formula & space group & functional & remark & ΔH$_{f}$ [eV per atom] & experiment \\
\hline
InAl$_{2}$P$_{2}$As & I$\bar{4}$m2, No. 119 & PBEsol & - & -0.40 & - \\
GaAl$_{3}$As$_{4}$ & P$\bar{4}$3m, No. 215 & PBEsol & - & -0.40 & - \\
VFeSb & F-43m & PET-OMat-S+D3(BJ) (machine-learned potential) & - & -0.24 & - \\
TiWC & I$\bar{4}$m2, No. 119 & PBE & - & -0.41 & - \\
RuWMo$_{2}$ & Fm$\bar{3}$m, No. 225 & PBEsol & - & 0.20 & - \\
HgZnAs & F$\bar{4}$3m, No. 216 & AM05 & - & 0.22 & - \\
B2 TaMo & - & r2SCAN & - & -0.20 & - \\
hexagonal HfB$_{2}$ & - & SCAN & - & -1.05 & formation enthalpy = -336.1 kJ/mol (298 K) \\
MoZrTiN3 & I4mm & PET-OMAD-S (machine-learned potential) & - & -1.37 & - \\
YNi$_{2}$B$_{2}$C & I4/mmm, No. 139 & PBE & - & -0.55 & - \\
HfWVC$_{3}$ & P3m1, No. 156 & PBE & doubtful: it includes the strain energy of another functional's geometry & -0.42 & - \\
Ti$_{3}$W$_{3}$Al$_{2}$ & R32, No. 155 & PET-OMat-S (machine-learned potential) & - & -0.17 & - \\
TaTiMo2 & Fm-3m & PET-MAD-S 1.6 (machine-learned potential) & - & -0.15 & - \\
ScAl$_{2}$N$_{3}$ & P3m1, No. 156 & PET-OMAD-S+D3(BJ) (machine-learned potential) & - & -1.54 & - \\
Heusler LiAg$_{2}$Sn & Fm$\bar{3}$m, No. 225 & rev-vdW-DF2 & - & -0.17 & - \\
LaAl$_{6}$ & Pm$\bar{3}$m, No. 221 & MACE-MPA-0 (machine-learned potential) & - & 0.60 & - \\